Relaxed structures from a DFT study of these cases:
- HfCl4 adsorbed on a full inhibitor layer of butanethiol (bound by BuSH → C4H9S* + ½ H2; 5.3 per nm²) on W(110), with half a layer of O in threefold hollows (2×1)
- the reaction [C4H9S]* + HfCl4 → Cl* + [C4H9S]HfCl3 at a full inhibitor layer of butanethiol (bound by BuSH → C4H9S* + ½ H2; 5.3 per nm²) on W(110), with half a layer of O in threefold hollows (2×1)
- the reaction HfCl4 → HfCl3* + Cl* at a full inhibitor layer of butanethiol (bound by BuSH → C4H9S* + ½ H2; 5.3 per nm²) on W(110), with half a layer of O in threefold hollows (2×1)
- HfCl4 adsorbed on a full inhibitor layer of butanethiol (bound by BuSH → C4H9S* + ½ H2; 5.3 per nm²), less one molecule per cell, on W(110), with half a layer of O in threefold hollows (2×1)
- the reaction [C4H9S]* + HfCl4 → Cl* + [C4H9S]HfCl3* at a full inhibitor layer of butanethiol (bound by BuSH → C4H9S* + ½ H2; 5.3 per nm²), less one molecule per cell, on W(110), with half a layer of O in threefold hollows (2×1)

They can include metastable forms and reference structures, such as a clean host or a free molecule. Learned potentials proposed many of the starting structures, and made any amorphous part.

A slab (C32Cl4H72HfO12S8W96), relaxed in r2SCAN+rVV10 with the first 48 atoms held:
225
Lattice="13.7798 0 0 -3.9889 12.308 0 0 0 30" pbc="T T F"
W 4.714 0.513 6
W 11.604 0.513 6
W 0.363 1.538 6
W 7.253 1.538 6
W 2.901 2.564 6
W 9.791 2.564 6
W 5.439 3.59 6
W 12.329 3.59 6
W 1.088 4.615 6
W 7.978 4.615 6
W 3.626 5.641 6
W 10.516 5.641 6
W -0.725 6.667 6
W 6.165 6.667 6
W 1.813 7.692 6
W 8.703 7.692 6
W -2.538 8.718 6
W 4.351 8.718 6
W 0 9.744 6
W 6.89 9.744 6
W 2.538 10.77 6
W 9.428 10.77 6
W -1.813 11.795 6
W 5.077 11.795 6
W 0 0 8.235
W 6.89 0 8.235
W 2.538 1.026 8.235
W 9.428 1.026 8.235
W 5.077 2.051 8.235
W 11.967 2.051 8.235
W 0.725 3.077 8.235
W 7.615 3.077 8.235
W 3.264 4.103 8.235
W 10.154 4.103 8.235
W -1.088 5.128 8.235
W 5.802 5.128 8.235
W 1.45 6.154 8.235
W 8.34 6.154 8.235
W 3.989 7.18 8.235
W 10.879 7.18 8.235
W -0.363 8.205 8.235
W 6.527 8.205 8.235
W 2.176 9.231 8.235
W 9.066 9.231 8.235
W -2.176 10.257 8.235
W 4.714 10.257 8.235
W 0.363 11.282 8.235
W 7.253 11.282 8.235
W 11.595 0.529 10.436
W 1.083 4.63 10.445
W 4.339 8.729 10.438
W 4.724 0.519 10.5
W 0.351 1.561 10.464
W 7.225 1.551 10.541
W 2.909 2.569 10.462
W 9.788 2.566 10.463
W 5.426 3.603 10.507
W 12.318 3.598 10.473
W 7.974 4.629 10.475
W 3.602 5.672 10.477
W 10.493 5.652 10.506
W -0.722 6.667 10.452
W 6.161 6.679 10.459
W 1.799 7.711 10.481
W 8.687 7.705 10.505
W -2.545 8.729 10.454
W -0.01 9.762 10.499
W 6.876 9.77 10.458
W 2.542 10.783 10.46
W 9.435 10.777 10.454
W -1.827 11.799 10.511
W 5.059 11.808 10.473
W 0.739 3.009 12.631
W 5.744 5.054 12.643
W -0.473 8.237 12.611
W 7.273 11.247 12.617
W 13.63 0.012 12.697
W 2.508 0.928 12.655
W 9.477 1.023 12.733
W 11.884 2.053 12.707
W 7.631 3.08 12.71
W 3.105 4.118 12.711
W 10.077 4.16 12.687
W -1.032 5.112 12.731
W 1.347 6.139 12.728
W 3.968 7.148 12.661
W 10.882 7.162 12.674
W 6.359 8.229 12.701
W 2.223 9.222 12.712
W 9.026 9.158 12.652
W 4.646 10.274 12.663
W 0.362 11.227 12.706
W 6.793 0.007 12.798
W -2.327 10.275 12.816
W 4.898 2.084 12.888
W 8.148 6.18 12.864
O -0.814 3.345 13.84
O 4.187 5.542 13.827
O 11.128 5.475 13.847
O 7.433 9.62 13.819
O 5.735 11.573 13.83
O 0.944 1.394 13.852
O 7.86 1.388 13.857
O 6.045 3.466 13.889
O 2.379 7.525 13.938
O 9.333 7.549 13.878
O 0.62 9.434 13.947
O -1.193 11.617 13.884
S 8.65 4.504 14.607
S 5.359 0.509 14.696
S 3.358 10.404 14.701
S 9.922 10.921 14.693
S 10.6 1.93 14.778
S 3.354 2.934 14.834
S 6.609 6.963 14.769
Cl -1.812 8.45 14.764
S 0.138 5.798 14.856
H 1.071 3.684 15.548
H 7.325 12.039 15.505
Hf 0.81 8.156 15.682
H 3.918 5.034 15.834
H 5.506 10.449 15.777
C 11.429 0.74 15.905
H 12.49 0.999 15.892
H 5.28 3.94 15.91
H 8.608 7.822 15.856
H -1.887 11.765 15.854
H 7.386 0.759 15.982
H 6.418 2.23 15.973
H 10.616 4.574 15.982
H 4.686 8.873 15.978
H 7.245 8.916 16.011
C 6.378 1.149 16.121
C 4.207 4.015 16.085
C 0.575 4.493 16.08
C 7.545 7.87 16.087
C 4.574 9.956 16.052
C -2.924 11.616 16.144
H 12.559 3.351 16.22
C 9.579 4.841 16.174
H 0.613 0.286 16.328
H 9.522 5.922 16.32
H 1.303 4.999 16.715
Cl 0.439 10.233 16.788
C -0.613 3.982 16.873
Cl 2.708 7.383 16.896
H 9.037 2.986 17.098
H -2.536 9.743 17.128
H -1.229 4.822 17.2
H 9.796 0.585 17.3
C 10.859 0.855 17.306
C 8.974 4.056 17.319
C -3.061 10.681 17.331
C 5.778 0.749 17.449
H 7.906 4.281 17.415
H 7.422 6.204 17.444
C 7.21 7.277 17.44
C 4.039 10.385 17.405
H 4.7 0.937 17.457
C 3.843 3.716 17.528
H 2.987 10.108 17.487
H 9.666 10.425 17.495
H 4.088 11.475 17.49
H 10.914 1.895 17.644
Cl -0.571 7.345 17.554
H 6.136 7.368 17.63
H 1.895 11.984 17.587
H 2.769 3.84 17.687
H 0.679 2.521 17.804
H 4.078 2.687 17.804
H 7.536 11.23 17.955
C -0.13 3.201 18.1
H 4.369 5.707 18.138
H 12.688 0.2 18.21
H 5.68 4.561 18.268
C 7.633 12.272 18.278
C 4.604 4.683 18.439
H 9.071 7.787 18.397
H -1.433 11.559 18.423
H 6.362 2.54 18.509
H 12.837 2.562 18.46
H 10.75 4.113 18.535
H 4.761 8.663 18.454
H 7.85 9.032 18.512
H 7.526 1.238 18.598
C 6.45 1.455 18.618
C 9.689 4.371 18.632
C 7.998 7.948 18.56
C 4.787 9.749 18.572
H 5.84 10.045 18.557
C -2.482 11.302 18.6
H 9.662 5.453 18.805
H -3.001 12.242 18.823
H 1.078 4.828 18.913
C 0.325 4.107 19.239
H -0.516 4.689 19.623
H -2.041 9.424 19.574
C 11.156 0.12 19.717
H 9.158 2.555 19.692
C 9.085 3.637 19.82
C -2.587 10.347 19.781
H 6.097 12.228 19.81
C 5.857 1.007 19.948
H 8.026 3.881 19.938
C 4.289 4.498 19.916
C 7.587 7.436 19.933
C 4.151 10.119 19.905
H 4.787 1.226 19.987
H 7.722 6.353 20.004
H 3.126 9.743 19.955
H 10.149 10.083 19.976
H 4.111 11.203 20.038
H 11.334 1.138 20.074
H 0.747 3.528 20.063
H 3.23 4.671 20.113
H 6.532 7.648 20.125
H 1.982 12.237 20.081
H 4.53 3.487 20.251
H 7.694 11.743 20.385
H 4.861 5.198 20.529
H 9.595 3.899 20.749
H 8.175 7.898 20.728
H 4.708 9.701 20.746
H -2.177 10.787 20.692
H 6.335 1.507 20.793

A slab (C32Cl4H72HfO12S8W96), relaxed in r2SCAN+rVV10 with the first 48 atoms held:
225
Lattice="13.7798 0 0 -3.9889 12.308 0 0 0 30" pbc="T T F"
W 4.714 0.513 6
W 11.604 0.513 6
W 0.363 1.538 6
W 7.253 1.538 6
W 2.901 2.564 6
W 9.791 2.564 6
W 5.439 3.59 6
W 12.329 3.59 6
W 1.088 4.615 6
W 7.978 4.615 6
W 3.626 5.641 6
W 10.516 5.641 6
W -0.725 6.667 6
W 6.165 6.667 6
W 1.813 7.692 6
W 8.703 7.692 6
W -2.538 8.718 6
W 4.351 8.718 6
W 0 9.744 6
W 6.89 9.744 6
W 2.538 10.77 6
W 9.428 10.77 6
W -1.813 11.795 6
W 5.077 11.795 6
W 0 0 8.235
W 6.89 0 8.235
W 2.538 1.026 8.235
W 9.428 1.026 8.235
W 5.077 2.051 8.235
W 11.967 2.051 8.235
W 0.725 3.077 8.235
W 7.615 3.077 8.235
W 3.264 4.103 8.235
W 10.154 4.103 8.235
W -1.088 5.128 8.235
W 5.802 5.128 8.235
W 1.45 6.154 8.235
W 8.34 6.154 8.235
W 3.989 7.18 8.235
W 10.879 7.18 8.235
W -0.363 8.205 8.235
W 6.527 8.205 8.235
W 2.176 9.231 8.235
W 9.066 9.231 8.235
W -2.176 10.257 8.235
W 4.714 10.257 8.235
W 0.363 11.282 8.235
W 7.253 11.282 8.235
W 11.595 0.529 10.435
W 1.083 4.629 10.445
W 4.339 8.728 10.439
W 4.724 0.518 10.499
W 0.352 1.561 10.464
W 7.226 1.551 10.538
W 2.909 2.569 10.464
W 9.788 2.566 10.461
W 5.425 3.601 10.51
W 12.317 3.597 10.469
W 7.973 4.629 10.475
W 3.602 5.67 10.48
W 10.492 5.653 10.505
W -0.723 6.668 10.45
W 6.16 6.678 10.461
W 1.799 7.71 10.483
W 8.686 7.705 10.504
W -2.545 8.73 10.454
W -0.01 9.761 10.501
W 6.875 9.77 10.458
W 2.542 10.782 10.459
W 9.436 10.778 10.455
W -1.825 11.799 10.514
W 5.061 11.806 10.47
W 0.739 3.011 12.629
W 5.744 5.054 12.646
W -0.476 8.238 12.611
W 9.023 9.158 12.648
W 7.271 11.248 12.616
W 13.629 0.015 12.695
W 2.508 0.929 12.659
W 9.478 1.023 12.728
W 11.884 2.055 12.704
W 7.627 3.078 12.705
W 3.106 4.122 12.715
W 10.074 4.16 12.685
W -1.037 5.114 12.723
W 1.345 6.137 12.726
W 3.966 7.144 12.665
W 10.881 7.165 12.672
W 6.356 8.228 12.702
W 2.223 9.218 12.709
W 4.644 10.271 12.669
W 0.366 11.232 12.713
W 6.797 0.006 12.783
W -2.327 10.276 12.821
W 4.898 2.075 12.887
W 8.146 6.182 12.865
O 7.861 1.382 13.847
O -0.815 3.349 13.834
O 4.184 5.539 13.84
O 11.124 5.476 13.84
O 7.432 9.622 13.816
O 5.731 11.574 13.831
O 0.941 1.397 13.852
O 6.045 3.464 13.888
O 2.372 7.522 13.937
O 9.333 7.55 13.877
O 0.623 9.43 13.946
O -1.193 11.616 13.888
S 8.649 4.511 14.609
S 5.377 0.492 14.7
S 3.371 10.373 14.717
S 9.918 10.932 14.697
S 10.595 1.938 14.771
S 3.369 2.896 14.818
S 0.109 5.814 14.843
S 6.614 6.973 14.777
Cl -1.812 8.463 14.765
H 7.319 12.045 15.489
H 1.07 3.72 15.562
H 4.523 4.817 15.716
Hf 0.846 8.154 15.682
H 5.508 10.412 15.815
H -1.903 11.825 15.841
C 11.407 0.742 15.903
H 12.466 1.008 15.919
H 6.756 2.079 15.861
H 8.618 7.826 15.856
H 7.379 0.444 16.019
H 10.626 4.61 15.964
H 4.69 8.834 16.006
H 7.272 8.941 15.986
C 6.478 1.052 16.101
H 5.329 3.318 16.145
C 4.361 3.809 16.094
C 0.523 4.511 16.072
C 7.555 7.892 16.083
C 4.574 9.916 16.08
C -2.935 11.652 16.138
H 12.51 3.355 16.162
C 9.592 4.882 16.16
H 0.581 0.312 16.323
H 9.537 5.965 16.284
H 1.2 5.045 16.735
C -0.667 3.967 16.835
Cl 0.481 10.236 16.795
Cl 2.735 7.312 16.871
H 9.046 3.047 17.115
H -2.496 9.793 17.127
H 9.731 0.59 17.24
H -1.284 4.795 17.188
C 10.799 0.835 17.288
C 8.996 4.12 17.324
C -3.04 10.721 17.33
H 2.762 4.414 17.397
H 7.932 4.36 17.429
C 7.211 7.333 17.448
C 4.015 10.346 17.426
C 5.812 0.915 17.451
H 4.843 1.423 17.453
C 3.696 3.86 17.458
H 7.394 6.256 17.474
H 2.949 10.118 17.469
H 9.695 10.442 17.507
H 4.102 11.431 17.529
Cl -0.534 7.344 17.554
H 6.142 7.462 17.641
H 10.863 1.866 17.653
H 0.647 2.496 17.718
H 1.62 12.175 17.662
H 3.444 2.861 17.831
H 7.397 11.179 17.909
C -0.178 3.147 18.036
H 4.92 5.534 17.994
H 12.585 0.104 18.224
H 6.935 2.526 18.339
C 7.521 12.21 18.259
H 12.8 2.477 18.363
C 4.614 4.584 18.443
H 9.089 7.836 18.377
H -1.431 11.678 18.383
H 10.786 4.16 18.516
H 4.626 8.59 18.496
H 7.881 9.092 18.495
H 7.654 0.953 18.565
C 6.694 1.483 18.558
H 5.531 4.001 18.582
C 9.733 4.438 18.623
C 8.02 8.007 18.552
C 4.684 9.674 18.622
C -2.46 11.365 18.586
H 5.746 9.935 18.667
H 9.727 5.522 18.786
H -3.022 12.276 18.827
H 1.005 4.749 18.922
C 0.254 4.013 19.212
H -1.89 9.512 19.54
H -0.597 4.572 19.609
C 11.011 0.043 19.688
H 9.174 2.642 19.704
H 3.114 5.538 19.678
H 5.942 12.196 19.748
C 9.134 3.726 19.829
C 3.955 4.85 19.789
C -2.483 10.402 19.766
C 6.034 1.372 19.924
H 5.095 1.931 19.948
C 7.623 7.511 19.935
H 2.948 9.712 19.908
C 3.984 10.059 19.919
H 0.673 3.409 20.02
H 8.084 4 19.968
H 7.757 6.429 20.017
H 10.275 10.078 19.984
H 11.223 1.044 20.075
H 6.571 7.728 20.138
H 3.966 11.143 20.057
H 5.804 0.33 20.161
H 3.575 3.928 20.236
H 7.499 11.628 20.353
H 4.661 5.297 20.493
H 6.677 1.764 20.715
H 9.67 3.98 20.745
H 8.222 7.981 20.718
H -2.076 10.861 20.668
H 4.479 9.621 20.788

A slab (C32Cl4H72HfO12S8W96), relaxed in r2SCAN+rVV10 with the first 48 atoms held:
225
Lattice="13.7798 0 0 -3.9889 12.308 0 0 0 30" pbc="T T F"
W 4.714 0.513 6
W 11.604 0.513 6
W 0.363 1.538 6
W 7.253 1.538 6
W 2.901 2.564 6
W 9.791 2.564 6
W 5.439 3.59 6
W 12.329 3.59 6
W 1.088 4.615 6
W 7.978 4.615 6
W 3.626 5.641 6
W 10.516 5.641 6
W -0.725 6.667 6
W 6.165 6.667 6
W 1.813 7.692 6
W 8.703 7.692 6
W -2.538 8.718 6
W 4.351 8.718 6
W 0 9.744 6
W 6.89 9.744 6
W 2.538 10.77 6
W 9.428 10.77 6
W -1.813 11.795 6
W 5.077 11.795 6
W 0 0 8.235
W 6.89 0 8.235
W 2.538 1.026 8.235
W 9.428 1.026 8.235
W 5.077 2.051 8.235
W 11.967 2.051 8.235
W 0.725 3.077 8.235
W 7.615 3.077 8.235
W 3.264 4.103 8.235
W 10.154 4.103 8.235
W -1.088 5.128 8.235
W 5.802 5.128 8.235
W 1.45 6.154 8.235
W 8.34 6.154 8.235
W 3.989 7.18 8.235
W 10.879 7.18 8.235
W -0.363 8.205 8.235
W 6.527 8.205 8.235
W 2.176 9.231 8.235
W 9.066 9.231 8.235
W -2.176 10.257 8.235
W 4.714 10.257 8.235
W 0.363 11.282 8.235
W 7.253 11.282 8.235
W 11.596 0.529 10.435
W 1.083 4.629 10.445
W 4.339 8.728 10.44
W 4.724 0.519 10.499
W 0.352 1.562 10.464
W 7.226 1.551 10.537
W 2.909 2.57 10.464
W 9.788 2.567 10.461
W 5.425 3.602 10.51
W 12.317 3.598 10.47
W 7.973 4.63 10.475
W 3.602 5.671 10.48
W 10.491 5.653 10.505
W -0.723 6.668 10.45
W 6.16 6.678 10.46
W 1.798 7.71 10.483
W 8.687 7.706 10.504
W -2.545 8.731 10.453
W -0.009 9.761 10.501
W 6.875 9.769 10.458
W 2.542 10.782 10.46
W 9.436 10.778 10.455
W -1.825 11.8 10.514
W 5.061 11.806 10.471
W 0.739 3.011 12.63
W 5.744 5.055 12.646
W -0.476 8.24 12.612
W 9.024 9.158 12.649
W 7.273 11.249 12.616
W 13.63 0.016 12.696
W 2.507 0.93 12.66
W 9.478 1.024 12.728
W 11.885 2.055 12.704
W 7.628 3.079 12.705
W 3.107 4.123 12.717
W 10.075 4.16 12.686
W -1.037 5.115 12.724
W 1.345 6.137 12.727
W 3.967 7.145 12.666
W 10.882 7.166 12.672
W 6.358 8.228 12.702
W 2.223 9.219 12.711
W 4.645 10.272 12.669
W 0.366 11.231 12.714
W 6.798 0.006 12.782
W -2.327 10.277 12.82
W 4.898 2.077 12.886
W 8.145 6.183 12.866
O 7.86 1.383 13.848
O -0.814 3.35 13.834
O 4.186 5.541 13.84
O 11.124 5.477 13.841
O 7.433 9.624 13.815
O 5.733 11.575 13.831
O 0.942 1.398 13.853
O 6.045 3.464 13.887
O 2.372 7.522 13.936
O 9.334 7.551 13.877
O 0.623 9.432 13.948
O -1.194 11.617 13.888
S 8.648 4.512 14.606
S 5.374 0.49 14.695
S 3.372 10.376 14.714
S 9.917 10.93 14.695
S 10.596 1.94 14.769
S 3.373 2.899 14.822
S 0.109 5.814 14.845
S 6.617 6.977 14.78
Cl -1.811 8.462 14.77
H 7.32 12.049 15.493
H 1.068 3.721 15.569
H 4.553 4.813 15.704
Hf 0.837 8.155 15.684
H 5.501 10.434 15.828
H -1.901 11.805 15.847
C 11.399 0.746 15.91
H 12.457 1.016 15.942
H 6.756 2.069 15.858
H 8.622 7.829 15.857
H 7.365 0.432 16.029
H 10.618 4.606 15.971
H 4.698 8.847 16.009
H 7.278 8.949 15.979
C 6.468 1.046 16.102
C 4.375 3.812 16.092
C 0.517 4.511 16.077
C 7.559 7.9 16.083
C 4.57 9.928 16.087
C -2.937 11.648 16.137
H 5.334 3.306 16.152
H 12.496 3.368 16.153
C 9.585 4.883 16.16
H 0.59 0.315 16.312
H 9.534 5.968 16.281
H 1.19 5.046 16.744
C -0.676 3.965 16.833
Cl 0.469 10.239 16.793
Cl 2.733 7.319 16.864
H 9.025 3.054 17.12
H -2.53 9.79 17.141
H 9.699 0.596 17.216
H -1.286 4.794 17.199
C 10.766 0.837 17.284
C 8.978 4.128 17.323
C -3.063 10.726 17.334
C 5.786 0.921 17.444
H 4.814 1.423 17.427
H 2.771 4.444 17.376
H 7.915 4.373 17.42
C 3.997 10.347 17.431
C 3.705 3.893 17.452
H 7.394 6.274 17.486
C 7.212 7.351 17.451
H 2.931 10.12 17.459
H 9.667 10.463 17.505
H 4.084 11.431 17.545
Cl -0.535 7.344 17.56
H 6.142 7.481 17.641
H 10.828 1.866 17.654
H 0.622 2.465 17.69
H 1.597 12.182 17.665
H 3.454 2.902 17.848
H 4.931 5.577 17.945
H 7.339 11.175 17.913
C -0.193 3.123 18.021
H 12.529 0.091 18.257
H 6.896 2.546 18.323
H 12.777 2.461 18.343
C 7.463 12.205 18.267
C 4.619 4.642 18.422
H 9.087 7.863 18.382
H -1.449 11.667 18.394
H 10.76 4.163 18.529
H 4.6 8.581 18.49
H 7.875 9.118 18.488
H 7.609 0.976 18.588
C 6.65 1.507 18.555
H 5.533 4.063 18.588
C 9.707 4.45 18.626
C 8.017 8.034 18.553
C 4.649 9.664 18.63
C -2.485 11.372 18.591
H 5.709 9.93 18.698
H 9.708 5.534 18.782
H -3.034 12.295 18.816
H 1.029 4.684 18.929
C 0.258 3.965 19.208
H -0.58 4.54 19.61
H 3.104 5.631 19.609
H -1.958 9.519 19.57
C 10.919 0.04 19.685
H 9.124 2.665 19.714
H 5.847 12.211 19.713
C 9.093 3.751 19.831
C 3.95 4.955 19.753
C -2.536 10.423 19.78
C 5.966 1.42 19.912
H 5.03 1.984 19.909
C 7.616 7.546 19.938
H 2.889 9.675 19.882
C 3.922 10.028 19.919
H 0.66 3.341 20.009
H 8.046 4.036 19.961
H 7.747 6.464 20.025
H 10.214 10.12 19.993
H 11.137 1.035 20.081
H 6.564 7.766 20.137
H 3.895 11.111 20.069
H 5.725 0.384 20.162
H 3.574 4.049 20.235
H 4.648 5.435 20.442
H 7.376 11.614 20.359
H 6.596 1.824 20.707
H 9.625 4.005 20.75
H 8.213 8.018 20.719
H -2.129 10.885 20.681
H 4.403 9.583 20.792

A molecule (C4Cl3H9HfS), relaxed in r2SCAN+rVV10:
18
C4Cl3H9HfS
C 0.191 -1.32 1.738
C -0.391 -1.906 0.457
C -0.889 -0.853 -0.534
C 0.238 0.001 -1.09
S -0.37 1.234 -2.324
H 0.449 -2.108 2.446
H 1.101 -0.745 1.552
H -0.525 -0.654 2.223
H -1.233 -2.557 0.708
H 0.351 -2.545 -0.033
H -1.399 -1.337 -1.371
H -1.623 -0.203 -0.049
H 0.999 -0.596 -1.596
H 0.768 0.496 -0.258
Hf 0.409 2.875 -0.812
Cl -0.113 4.917 -1.741
Cl -0.671 2.619 1.228
Cl 2.707 2.682 -0.543
